According to r2SCAN on r2SCAN+rVV10 geometries, a free-standing (100) film of 8 cation layers cut from anatase (I41/amd) TiO2 (2×1 cell, with 4 H2O taken up on each face per 72 Å² cell) (remark: not checked against measurements; these methods wrongly put other TiO2 phases below rutile) has an energy relative to the bulk rutile (P42/mnm) phase and free H2O at 0 K of -67.0 meV per cation and an energy of the crystal that it was cut from relative to the bulk rutile (P42/mnm) phase of -42.5 meV per cation.